First-principles data

(100) tetragonal Zr6AuAg surface (#139), t_film = 4.5 Å by HSE06 hybrid DFT -> work function 3.90 eV
(110) orthorhombic AgCuIn2Bi2 surface (#22), t_film = 9.7 Å by HSE06 hybrid DFT -> work function 4.15 eV
(001) orthorhombic Pd8InGa2 surface (#71), t_film = 12.1 Å by r2SCAN+SOC -> work function 4.82 eV
(10-10) trigonal Li3SmBi2 surface (#164), t_film = 4.1 Å by DFT (PBEsol) -> work function 3.24 eV
(11-20) hexagonal ZrCuGa surface (#187), t_film = 8.3 Å by DFT-LDA (remark: doubtful: the cells may differ in a second way, such as a distortion that only some of them made, so their differences needn't come from the stated change) -> work function 4.26 eV
(100) tetragonal BaRuP surface (#129), t_film = 6.0 Å by DFT-LDA -> work function 3.14 eV
CaPtZn3, (110)-oriented film, ~10 Å thick ({112} of the parent tetragonal lattice), outermost Ca replaced by Li by HSE06 hybrid DFT (remark: doubtful) -> work function 4.21 eV
(11-20) trigonal BaCuTeO6 surface (#149), t_film = 5.1 Å by SG4 -> work function 6.77 eV
Ti3CrN4 (R-3m), (11-20) surface, 7.4 Å film by v2-sregTM (remark: doubtful) -> work function 3.52 eV
(11-20) rhombohedral SrAgIn2 surface (#166), t_film = 4.7 Å by DFT (PBEsol) -> work function 3.76 eV
(010) monoclinic MoRuGe4 surface (#11), t_film = 3.5 Å by BEEF-vdW -> work function 4.75 eV
Fe4CoSi, (101)-oriented film, roughly 11 angstroms thick, using the ordered phase's crystallographic axes, outermost iron atoms replaced by osmium by HSE06 hybrid DFT (remark: doubtful) -> work function 4.86 eV
(110) tetragonal La2ScAg surface (#99), t_film = 20.1 Å by r2SCAN+SOC -> work function 2.95 eV
(100) tetragonal CaCoNiGe2 surface (#119), t_film = 5.9 Å by optB88-vdW (remark: doubtful) -> work function 3.81 eV
(010) orthorhombic Zr2Ta2MoC5 surface (#44), t_film = 4.5 Å by DFT (PBEsol) -> work function 3.22 eV
Pt7Ag5 (P2/m), (100) surface, 17.8 Å film by DFT (PBEsol) -> work function 5.33 eV
(10-10) rhombohedral V3Mo3Si2 surface (#155), t_film = 7.8 Å by r2SCAN meta-GGA -> work function 4.13 eV
TiCo (Cmcm), (001) surface, 6.0 Å film by r2SCAN meta-GGA -> work function 4.34 eV
(11-20) trigonal TaNb2VC2 surface (#156), t_film = 4.6 Å by DFT (PBEsol) -> work function 3.56 eV
YAuSi, (001) film, about 12 Å thick (on the ordered crystal's own axes), with La for the outermost Y by HSE06 hybrid DFT -> work function 2.48 eV
MnAl6Si2 (P-62m), (10-10) surface, 5.9 Å film by HSE06 hybrid DFT (remark: doubtful) -> work function 4.18 eV
Sc6Zr2Ag, (10-10)-oriented film, thickness ≈ 15 Å, indices referred to the ordered cell by r2SCAN meta-GGA -> work function 3.65 eV
Zr3TiRh4 (P4/mmm), (110) surface, 8.8 Å film by HSE06 hybrid DFT -> work function 3.92 eV
(100) tetragonal Ba2CrO3F surface (#129), t_film = 5.9 Å by DFT (PBEsol) -> work function 1.79 eV